Calculated properties

vdW-DF3-opt1 gives the (1 0 0) facet of MoPd2 [Cmcm] (4.1 Å film) a calculated Eg of 0.00 eV.